Calculated properties

At the PBEsol ΔSCF on r²SCAN+rVV10 geometries level, a surface O atom (bonded to 3 Al, and to Hf of the adsorbate; 1.8 Å below the adsorbate-free surface's top heavy atom) beside intact adsorbed HfF4 on am-Al2O3 with a surface OH concentration of 7.2 per nm² (at a coverage of 0.90/nm²) (remark: its lab check passed, but had no case like this; one small patch, and a learned potential made the glass; the surface is metastable, as it has a lower form; a bond of the surface opens) shows an O 1s core-level binding energy (CLBE, from the surface's pre-adsorption vacuum level, aligned to one measured peak) of 536.08 eV and an O 1s relative binding energy (substrate line set to zero) of 0.03 eV.

At the ωB97M-V//r²SCAN+rVV10 level, tetrakis(ethylmethylamido)hafnium adsorbed on a full inhibitor layer of trimethoxy(propyl)silane (bound by Si(nPr)(OMe)3 + H* → SiC5H13O2* + CH4O; 2.8 per nm²), less one molecule per cell, on amorphous SiO2 with 4.1 OH per nm² (1.45 nm² cell) (remark: not checked against measurements; crowded by its periodic images; one patch of a glass that a learned potential made; the slab has a lower form) shows an adsorption energy of the intact molecule, negative when bound of -1.35 eV.

At the r2SCAN level, Ga on Ta's site in amorphous TaN (mean over sites) (remark: not checked against measurements; a learned potential made the glass; other atoms move most in some hops; only 2 sites gave a value; sites were chosen for an easy hop of the host's atom) shows an energy barrier for hopping into an adjacent Ta vacancy of 0.62 eV.

At the r²SCAN+rVV10 level, ZrO2 (Pca2₁) doped with Ce at 6.25% of the cation sublattice ((111) film, in-plane biaxial strain +3%, a single quasi-random Zr30Ce2O64 configuration) shows an ECN of Ce of 6.6, a mean bond distance of Ce to its bonded neighbours of 2.278 Å, an ECN of Zr of 6.4, a mean bond distance of Zr to its bonded neighbours of 2.153 Å, an ECN of O of 3.2 and a mean bond distance of O to its bonded neighbours of 2.161 Å.